First-principles data

According to rev-vdW-DF2, single Y adatom on a freestanding 1T-SnS2 monolayer (remark: a shallow level, mostly set by the cell's size; depends on the cell's size; such values missed their lab check) has a transition level above valence band (+1/0) of 1.12 eV, a transition level below conduction band (+1/0) of 0.37 eV and a transition level relative to the vacuum level (+1/0) of -5.83 eV.
According to G₀W₀@r2SCAN + r2SCAN relaxation energies, lead on the hafnium site (PbHf) in HZO (HfZrO4) in Cmmm, orthorhombic (remark: spin-orbit coupling matters here, and is left out; the host's gap may be too narrow; not converged with the cell's size; not checked against measurements) has a transition level above valence band (0/-2) of 2.85 eV.
According to r2SCAN+rVV10 + spin-orbit coupling, interstitial In inside the layer in free-standing monolayer InSe (remark: the same atoms are lower as another defect; such values missed their lab check) has a transition level above valence band (+1/0) of 1.28 eV, a transition level below conduction band (+1/0) of 0.77 eV, a transition level relative to the vacuum level (+1/0) of -4.96 eV, a transition level above valence band (0/-1) of 1.78 eV, a transition level below conduction band (0/-1) of 0.27 eV and a transition level relative to the vacuum level (0/-1) of -4.46 eV.
According to hybrid DFT (HSE06), carbon in an interstitial position (C_i) in zinc telluride (ZnTe) (remark: a lower state may be missing; spin-orbit coupling matters here, and is left out; a charge may not be stable; this method missed its lab check) has a transition level above valence band (-1/-2) of 2.04 eV and a transition level below conduction band (-1/-2) of 0.28 eV.
According to G₀W₀@r2SCAN + r2SCAN relaxation energies, hydrogen in an interstitial position (H_i) in alpha-silicon nitride in P31c, trigonal (remark: a lower state may be missing; the host's gap may be too narrow; not converged with the cell's size; not checked against measurements) has a transition level above valence band (+1/-1) of 3.99 eV.
At the DFT (r2SCAN) level, O_i defect in amorphous Ga-Zn oxide, cation ratio Ga:Zn = 1:2 (at a site where it rests at charge 0 as a peroxide ion, with O bonded to Ga at 1.89 Å, Zn at 1.98 Å, and O bonded to Zn at 1.96 Å, Zn at 1.98 Å) (remark: a learned potential made the glass; not checked against measurements, and a related check on crystals missed; one site in one model) shows a transition level above valence band (0/-2) of 0.55 eV.
At the r2SCAN+rVV10 level, Ag_S point defect in suspended monolayer 2H-MoS2 (remark: such values missed their lab check) shows a transition level above valence band (+1/0) of 0.62 eV, a transition level below conduction band (+1/0) of 1.14 eV, a transition level relative to the vacuum level (+1/0) of -5.54 eV, a transition level above valence band (0/-1) of 1.58 eV, a transition level below conduction band (0/-1) of 0.19 eV and a transition level relative to the vacuum level (0/-1) of -4.58 eV.
At the hybrid DFT (HSE06) level, the divacancy (VC–VC) in diamond (carbon) (in its lowest form at each charge) (remark: the spin is unsure) shows a transition level above valence band (-1/-2) of 3.10 eV, a pressure coefficient of the transition level's height above the valence band (-1/-2) of 1 meV/GPa and a pressure coefficient of the transition level's depth below the conduction band (-1/-2) of 4 meV/GPa.
According to hybrid DFT (HSE06), the nitrogen-nitrogen pair (NO–NO) in tetragonal rutile tin dioxide (in its lowest form at each charge) (remark: its two charges lie on unlike sites or axes; not checked against measurements) has a transition level above valence band (+2/0) of 1.97 eV, a pressure coefficient of the transition level's height above the valence band (+2/0) of 0 meV/GPa and a pressure coefficient of the transition level's depth below the conduction band (+2/0) of 55 meV/GPa.
According to DD-RSH-CAM, C on N's site in ScAl7N8 in Cm (an ordered alloy, on the 4b site with 3 Al + 1 Sc neighbours at a mean 1.91 Å) (remark: this method missed its lab check) has a transition level above valence band (+4/+3) of 1.08 eV, a transition level below conduction band (+4/+3) of 4.93 eV, a transition level above valence band (+3/0) of 1.33 eV, a transition level below conduction band (+3/0) of 4.68 eV, a transition level above valence band (0/-1) of 3.02 eV and a transition level below conduction band (0/-1) of 3.00 eV.
At the hybrid DFT (HSE06) level, an oxygen monovacancy (VO) in sinoite (disilicon dinitride oxide) (net spin 0 μB at charge 0 and 1 μB at charge -1) shows a transition level above valence band (0/-1) of 5.73 eV and a transition level below conduction band (0/-1) of 0.87 eV.
At the DFT (r2SCAN) level, a single N-for-O substitution in amorphous-phase In2O3 (at an O site originally bonded to In at 2.17 Å, In at 2.18 Å, In at 2.29 Å, In at 2.37 Å) (remark: a learned potential made the glass; not checked against measurements, and a related check on crystals missed; one site in one model; in a larger cell the conduction band may take its electrons) shows a transition level above valence band (+1/-1) of 1.39 eV.
According to r2SCAN with HSE06 band edges, Nb on Mg's site in MgO in Fm-3m (remark: less sure for a partly filled d or f shell; the host's gap may be too narrow) has a transition level above valence band (+2/+1) of 3.68 eV, a transition level below conduction band (+2/+1) of 2.86 eV, a transition level above valence band (+1/0) of 4.66 eV and a transition level below conduction band (+1/0) of 1.88 eV.
According to hybrid DFT (HSE06), Se_ad on free-standing puckered single-layer GeSe (remark: depends on the cell's size; such values missed their lab check) has a transition level above valence band (+1/0) of -0.22 eV, a transition level below conduction band (+1/0) of 2.13 eV and a transition level relative to the vacuum level (+1/0) of -5.34 eV.
According to r2SCAN with HSE06 band edges + a hydrogenic model with r2SCAN's band mass, lithium in an interstitial position (Li_i) in indium gallium zinc oxide (ZnInGaO4) in R3m, rhombohedral (remark: a lower state may be missing; the host's gap may be too narrow) has a transition level above valence band (+1/0) of 3.00 eV and a transition level below conduction band (+1/0) of 0.03 eV.
At the dielectric-dependent range-separated hybrid r2SCAN level, V_S + V_S (adjacent, same plane) in freestanding 1L GaS (remark: such values missed their lab check) shows a transition level above valence band (+2/+1) of 0.61 eV, a transition level below conduction band (+2/+1) of 3.68 eV, a transition level relative to the vacuum level (+2/+1) of -6.73 eV, a transition level above valence band (+1/0) of 1.15 eV, a transition level below conduction band (+1/0) of 3.14 eV and a transition level relative to the vacuum level (+1/0) of -6.18 eV.
According to DFT (r2SCAN), N on O's site in amorphous In-Ga oxide (In:Ga = 1:5) (at an O site originally bonded to Ga at 1.87 Å, Ga at 1.91 Å, Ga at 1.92 Å) (remark: a learned potential made the glass; not checked against measurements, and a related check on crystals missed; one site in one model) has a transition level above valence band (+1/-1) of 1.58 eV.
At the r2SCAN+rVV10 + spin-orbit coupling level, substrate-free 1L h-BN with one adsorbed Hf atom (remark: such values missed their lab check) shows a transition level above valence band (+2/+1) of -1.58 eV, a transition level relative to the vacuum level (+2/+1) of -7.62 eV, a transition level above valence band (+1/0) of 1.70 eV, a transition level relative to the vacuum level (+1/0) of -4.34 eV, a transition level above valence band (0/-1) of 4.70 eV and a transition level relative to the vacuum level (0/-1) of -1.34 eV.
At the hybrid DFT (HSE06) level, palladium on the hafnium site (PdHf) in m-hafnium oxide (net spin 0 μB at charge 0 and 1 μB at charge -1) shows a transition level above valence band (0/-1) of 2.33 eV and a transition level below conduction band (0/-1) of 3.39 eV.
At the r2SCAN+rVV10 on r2SCAN geometries level, Sn_i in a-SiN:H ([H] = 20 at.%) (mean over cells' lowest sites) (remark: not checked against measurements; the glass is a bond-switching model; the guest binds to a flaw of the glass in some cells) shows a transition level above valence band (+2/0) of 1.48 eV.
At the hybrid DFT (HSE06) level, molybdenum in an interstitial position (Mo_i) in gallium nitride (GaN) (in its lowest form at each charge) (remark: not checked against measurements) shows a transition level above valence band (+2/+1) of 2.42 eV, a pressure coefficient of the transition level's height above the valence band (+2/+1) of -2 meV/GPa and a pressure coefficient of the transition level's depth below the conduction band (+2/+1) of 40 meV/GPa.
At the DFT (r2SCAN) level, ruthenium on the zirconium site (RuZr) in monoclinic zirconia in P2_1/c, monoclinic (net spin 1 μB at charge -3 and 0 μB at charge -4, in a metastable form at charge -4) (remark: one charge is never the lowest (negative U); it has rearranged away from the named sites; this method missed its lab check) shows a transition level above valence band (-3/-4) of 4.13 eV and a transition level below conduction band (-3/-4) of 0.02 eV.
At the HISS level, manganese on the gallium site (MnGa) in beta-gallium oxide in C2/m, monoclinic (on the Ga site with 6 O neighbours at a mean 2.00 Å, net spin 3 μB at charge +1 and 4 μB at charge 0) (remark: this method missed its lab check) shows a transition level above valence band (+1/0) of 2.30 eV and a transition level below conduction band (+1/0) of 3.10 eV.
According to DD-RSH-CAM, erbium on the silicon site (ErSi) in GeSi3 in P-4m2, tetragonal (an ordered alloy, on the 2g site with 2 Si + 2 Ge neighbours at a mean 2.38 Å) (remark: a charge may not be stable; this method missed its lab check; 4f levels left out) has a transition level above valence band (+1/0) of 0.24 eV, a transition level below conduction band (+1/0) of 0.65 eV, a transition level above valence band (0/-1) of 0.25 eV and a transition level below conduction band (0/-1) of 0.64 eV.
At the HISS level, platinum in an interstitial position (Pt_i) in 4H-silicon carbide in P6_3mc, hexagonal (net spin 0 μB at charge 0 and 1 μB at charge -1) (remark: this method missed its lab check) shows a transition level above valence band (0/-1) of 3.18 eV and a transition level below conduction band (0/-1) of 0.50 eV.
According to DD-r2SCAN, the nitrogen-tin pair (N_i–Sn_Si) in silicon (Si) (in its lowest form at each charge) has a transition level above valence band (0/-1) of 1.03 eV, a pressure coefficient of the transition level's height above the valence band (0/-1) of -18 meV/GPa and a pressure coefficient of the transition level's depth below the conduction band (0/-1) of 1 meV/GPa.
At the HISS level, gold in an interstitial position (Au_i) in α-alumina (net spin 0 μB at charge +1 and 1 μB at charge 0, in a metastable form at charge +1) (remark: one charge is never the lowest (negative U); this method missed its lab check) shows a transition level above valence band (+1/0) of 6.46 eV and a transition level below conduction band (+1/0) of 2.98 eV.
According to hybrid DFT (HSE06), boron on the fluorine site (BF) in rhombohedral yttrium oxyfluoride in R-3m, rhombohedral (remark: a charge may not be stable; the carriers may be the host's own; the host's gap may be too narrow) has a transition level above valence band (-3/-4) of 6.40 eV and a transition level below conduction band (-3/-4) of 0.23 eV.
According to rev-vdW-DF2, Ru on W's site beside a vacancy of S in free-standing monolayer 2H-WS2 (remark: such values missed their lab check) has a transition level above valence band (+1/0) of 0.10 eV, a transition level below conduction band (+1/0) of 1.76 eV, a transition level relative to the vacuum level (+1/0) of -5.83 eV, a transition level above valence band (0/-1) of 1.71 eV, a transition level below conduction band (0/-1) of 0.15 eV and a transition level relative to the vacuum level (0/-1) of -4.22 eV.
At the DD-RSH-CAM level, copper in an interstitial position (Cu_i) in anosovite-type tantalum(V) nitride (remark: a lower state may be missing; less sure for a partly filled d or f shell; this method missed its lab check) shows a transition level above valence band (+2/+1) of 1.08 eV and a transition level below conduction band (+2/+1) of 1.22 eV.
At the hybrid DFT (HSE06) level, a vacancy of B in cubic BAs in F-43m (net spin 3 μB at charge 0 and 2 μB at charge -1) (remark: the spin is unsure) shows a transition level above valence band (0/-1) of 0.73 eV and a transition level below conduction band (0/-1) of 1.09 eV.
At the HSEsol level, iron on the silicon site (FeSi) in alpha-quartz silica in P3_221, trigonal (in its lowest form at each charge) (remark: not checked against measurements) shows a transition level above valence band (0/-1) of 2.39 eV, a pressure coefficient of the transition level's height above the valence band (0/-1) of 49 meV/GPa and a pressure coefficient of the transition level's depth below the conduction band (0/-1) of 55 meV/GPa.